Task: estimate the r²SCAN with HSE06 band edges result for C incorporated on the P sublattice in α-CdP2 (Wyckoff position 4a at (0.01, 0.73, 0.15), chemical potentials most favourable to the defect).
Answer: midgap formation energy 2.14 eV

Task: estimate the HSE06 result for N incorporated on the S sublattice in K3PaSn2S6 (potassium protactinium tin sulfide) (C2/m) (crystallographic site 4i, (x, y, z) = (0.26, 0, 0.71)).
Answer: charge-state transition level (-1/0) referenced to the VBM 0.02 eV and charge-state transition level (-1/0) under the CBM 2.04 eV

Q: What does r2SCAN give for the (10-11) face of InSiO3 (P-31m) (outermost layer O, subsurface O and In)?
A: The specific surface energy is 1.1 J m-2.

Q: What does r2SCAN give for electron self-trapping in inverse spinel MgGa2O4 (P4_122) (remark: no self-trapped carrier was found)?
A: The trapping energy is 0.00 eV.

Task: estimate the r2SCAN result for the (001) surface of ErPdSn (Pnma) (ending in Er over PdSn).
Answer: tensile surface stress τ averaged over in-plane directions 1.3 N/m

Task: estimate the r2SCAN result for the (001) face of Ir3B2 (iridium boride) (Imma) (outermost layer 2 Ir, subsurface B).
Answer: specific surface energy 2.1 J m-2

Task: estimate the r2SCAN result for the (001) face of orthorhombic V2C (outermost layer V, subsurface C).
Answer: perpendicular relaxation of the outermost vanadium atoms away from the slab's central plane -0.40 Å

Task: estimate the r2SCAN result for a neutral vacancy on the B sublattice in Ba3Si2B6O16 (P-1) (2i site at (0.47, 0.3, 0.98), B-rich conditions).
Answer: defect formation energy 8.8 eV

Task: estimate the r2SCAN result for the (0001) face of CaRu2O6 (calcium ruthenium oxide) (P-31m) (outermost layer half a layer of Ca, subsurface 3 O).
Answer: perpendicular relaxation of the outermost calcium atoms away from the slab's central plane -1.34 Å

Task: estimate the HSE06 result for the (100) surface of SrSe2O5 (P-1) (ending in O over O and 2 Se, from the bulk band edges).
Answer: CBM depth below vacuum 2.7 eV

Task: estimate the r2SCAN result for a neutral Sb vacancy in Ni3Sb (Pmmn) (Sb-rich) (remark: ends as Ni on Sb's site beside a vacancy of Ni).
Answer: defect formation energy 1.7 eV

Q: What does r2SCAN give for the (111) face of β-NbH (outermost layer H, subsurface 2 Nb)?
A: The perpendicular relaxation of the outermost hydrogen atoms away from the slab's central plane is 0.21 Å.

Q: What does r²SCAN with HSE06 band edges give for a native Sc interstitial in Y3ScO6 (yttrium scandium oxide) (Ia-3)?
A: The number of unpaired electrons (q = +3) is 0.00, the number of unpaired electrons (q = +2) is 1, the number of unpaired electrons (q = +1) is 0.00, the number of unpaired electrons (q = -1) is 4, the number of unpaired electrons (q = -2) is 3 and the number of unpaired electrons (q = -3) is 2.

Q: What does HSE06 give for Mg vacancy in MgCdTe2 (Pmc21) (remark: further charges may be stable)?
A: The charge-state transition level (0/+2) referenced to the VBM is 0.48 eV, the charge-state transition level (0/+2) under the CBM is 1.93 eV, the charge-state transition level (-2/0) referenced to the VBM is 0.90 eV and the charge-state transition level (-2/0) under the CBM is 1.51 eV.

Q: What does r²SCAN+rVV10 with HSE06 band edges give for Zn incorporated on the Ga sublattice in Ga2Te3 (gallium telluride) (Cc) (Wyckoff position 4a at (0, 0.09, 0), chemical potentials most favourable to the defect)?
A: The defect formation energy at the valence band maximum (q = 0) is 0.77 eV and the defect formation energy at the valence band maximum (q = -1) is 0.79 eV.

Task: estimate the HSE06 result for F incorporated on the O sublattice in Sn2O(SO4) (P-42_1c) (crystallographic site 8e, x/a = 0.15, y/b = 0.32, z/c = 0.44).
Answer: charge-state transition level (-1/+1) referenced to the VBM 1.83 eV and charge-state transition level (-1/+1) under the CBM 2.76 eV

Task: estimate the r2SCAN result for the (0001) face of BaSb2O6 (P-31m) (outermost layer half a layer of Ba, subsurface 3 O).
Answer: calculated surface band gap 3.57 eV

Q: What does r²SCAN+rVV10 give for electron self-trapping in Ba2MgBiSb (barium magnesium bismuth antimonide) (Cmc2_1) (remark: no self-trapped carrier was found)?
A: The trapping energy is 0.00 eV.

Task: estimate the r²SCAN+rVV10 result for the (10-11) surface of Rb3Nb2Br9 (P63/mmc) (ending in Br over Rb).
Answer: perpendicular relaxation of the outermost bromine atoms away from the slab's central plane -0.08 Å

Q: What does HSE06 give for C incorporated on the O sublattice in tetragonal SrMoO4 (remark: further charges may be stable)?
A: The charge-state transition level (+3/+4) referenced to the VBM is 2.12 eV, the charge-state transition level (+3/+4) under the CBM is 3.13 eV, the charge-state transition level (+2/+3) referenced to the VBM is 2.35 eV, the charge-state transition level (+2/+3) under the CBM is 2.89 eV, the charge-state transition level (0/+2) referenced to the VBM is 3.22 eV and the charge-state transition level (0/+2) under the CBM is 2.02 eV.

Task: estimate the r2SCAN result for a disordered solid solution of SrAgxCu1−xSF (x = 0.733) (P4/nmm) (remark: The cell didn't keep the structure that is given, since its atoms moved up to 1.4 Å from their sites, so its values are those of a distorted form).
Answer: cell volume per atom 19 Å³ per atom

Task: estimate the HSE06 result for B on C's site next to a vacancy of C in 3C-SiC (F-43m).
Answer: charge-state transition level (0/+1) referenced to the VBM 2.03 eV, charge-state transition level (0/+1) under the CBM 0.20 eV, charge-state transition level (-1/0) referenced to the VBM 2.05 eV and charge-state transition level (-1/0) under the CBM 0.17 eV

Q: What does r2SCAN give for the (110) face of ZrTi3N4 (zirconium titanium nitride) (Pm-3m) (outermost layer half a layer of Ti2N2, subsurface ZrTiN2)?
A: The perpendicular relaxation of the outermost titanium atoms away from the slab's central plane is -0.32 Å and the perpendicular relaxation of the outermost nitrogen atoms away from the slab's central plane is -0.09 Å.

Task: estimate the r2SCAN result for the (101) face of omeiite (OsAs2) (Pnnm) (outermost layer As, subsurface Os).
Answer: perpendicular relaxation of the outermost arsenic atoms away from the slab's central plane -0.07 Å